Calculated properties

a tetragonal PbZr0.5Ti0.5O3(001) thin film (space group P4mm) with aluminum (001) top and bottom electrodes shorted together (17 cation planes thick, ending in PbO, ordered alloy, fcc Al strained to fit the film, abrupt single-domain model, planes counted from the interface that the polarization points away from) was studied in r2SCAN+rVV10 (remark: not checked against measurements; an electrode reconstructed), where its electronic density of states D(EF) in cation layer 13 equals 0.00038 per eV per cation, its electronic density of states D(EF) in cation layer 14 equals 0.0014 per eV per cation, its electronic density of states D(EF) in cation layer 15 equals 0.0076 per eV per cation, its electronic density of states D(EF) in cation layer 16 equals 0.021 per eV per cation and its electronic density of states D(EF) in cation layer 17 equals 0.18 per eV per cation.